DFT results

At the DFT (r2SCAN) level, O-site P (P_O) in monoclinic hafnium dioxide [P2_1/c, #14] (charge +1, at a 3-fold site of O, C1 symmetry, atom: the defect's P, with 1 O and 3 Hf as neighbours) shows a largest eigenvalue of the on-site force-constant matrix (all other atoms held fixed) of 26.8 eV/Å², an on-site IFC (intermediate axis, other atoms fixed) of 14.4 eV/Å² and an on-site force constant along the softest direction (all other atoms fixed) of 10.2 eV/Å². According to DFT (r2SCAN), a B-vacancy complex (V_Si–B_Si) in diamond cubic elemental silicon [Fd-3m, #227] (charge 0, Cs symmetry, atom: the defect's B, with 3 Si as neighbours) has a largest eigenvalue of the on-site force-constant matrix (all other atoms held fixed) of 16.0 eV/Å², an on-site IFC (intermediate axis, other atoms fixed) of 15.9 eV/Å² and an on-site force constant along the softest direction (all other atoms fixed) of 5.31 eV/Å². According to DFT (r2SCAN), B on C's site next to O on C's site in 4H-SiC [P63mc] (4H polytype, charge +1, Cs symmetry, atom: the defect's O, with 4 Si as neighbours) has a largest eigenvalue of the on-site force-constant matrix (all other atoms held fixed) of 11.5 eV/Å², an on-site IFC (intermediate axis, other atoms fixed) of 10.1 eV/Å² and an on-site force constant along the softest direction (all other atoms fixed) of 7.74 eV/Å². At the DFT (r2SCAN) level, the H–H complex (H_i–H_i) in m-zirconium oxide (charge 0, C1 symmetry, atom: one of the defect's two H, with 1 H and 1 Zr as neighbours) shows a largest eigenvalue of the on-site force-constant matrix (all other atoms held fixed) of 35.5 eV/Å², an on-site IFC (intermediate axis, other atoms fixed) of 3.92 eV/Å², an on-site force constant along the softest direction (all other atoms fixed) of 0.76 eV/Å² and a harmonic zero-point energy difference (H minus D) of 71 meV. At the DFT (r2SCAN) level, the O–Ge complex (O_i–Ge_Si) in α-quartz silicon dioxide (charge -2, C1 symmetry, atom: the defect's O, with 1 Si and 1 Ge as neighbours) shows a largest eigenvalue of the on-site force-constant matrix (all other atoms held fixed) of 31.8 eV/Å², an on-site IFC (intermediate axis, other atoms fixed) of 24.0 eV/Å² and an on-site force constant along the softest direction (all other atoms fixed) of 4.47 eV/Å². At the DFT (r2SCAN) level, C on Si's site next to Mg on Si's site in beta-Si3N4 [P63/m] (charge -1, C1 symmetry, atom: the defect's C, with 3 N as neighbours) (remark: further local modes may be missing) shows a largest eigenvalue of the on-site force-constant matrix (all other atoms held fixed) of 63.3 eV/Å², an on-site IFC (intermediate axis, other atoms fixed) of 45.7 eV/Å² and an on-site force constant along the softest direction (all other atoms fixed) of 17.8 eV/Å². According to DFT (r2SCAN), the F–F complex (F_N–F_N) in hexagonal gallium(III) nitride (charge +2, C1 symmetry, atom: the defect's F with the shorter distance to its nearest Ga, with 3 Ga, 1 N and 1 F as neighbours) has a largest eigenvalue of the on-site force-constant matrix (all other atoms held fixed) of 9.68 eV/Å², an on-site IFC (intermediate axis, other atoms fixed) of 5.72 eV/Å² and an on-site force constant along the softest direction (all other atoms fixed) of 3.33 eV/Å². According to DFT (r2SCAN), O-site C (C_O) in monoclinic gallia (charge -1, at a 3-fold site of O, Cs symmetry, atom: the defect's C, with 3 Ga as neighbours) has a largest eigenvalue of the on-site force-constant matrix (all other atoms held fixed) of 32.8 eV/Å², an on-site IFC (intermediate axis, other atoms fixed) of 29.4 eV/Å² and an on-site force constant along the softest direction (all other atoms fixed) of 5.28 eV/Å². According to DFT (r2SCAN), the Cl–C complex (Cl_O–C_Al) in corundum (aluminium oxide) (charge +2, C1 symmetry, atom: the defect's C, with 3 O as neighbours) has a largest eigenvalue of the on-site force-constant matrix (all other atoms held fixed) of 72.5 eV/Å², an on-site IFC (intermediate axis, other atoms fixed) of 69.4 eV/Å² and an on-site force constant along the softest direction (all other atoms fixed) of 22.7 eV/Å². At the DFT (r2SCAN) level, the H–C complex (H_i–C_O) in hafnium zirconate [Pc, #7] (polar orthorhombic phase, Hf and Zr in alternate (001) planes, charge +3, at a 3-fold site of O, C1 symmetry, atom: the defect's H, with 1 C, 1 Zr and 1 Hf as neighbours) (remark: the structure may be metastable in r2SCAN) shows a largest eigenvalue of the on-site force-constant matrix (all other atoms held fixed) of 31.5 eV/Å², an on-site IFC (intermediate axis, other atoms fixed) of 6.64 eV/Å², an on-site force constant along the softest direction (all other atoms fixed) of 4.21 eV/Å² and a harmonic zero-point energy difference (H minus D) of 93 meV.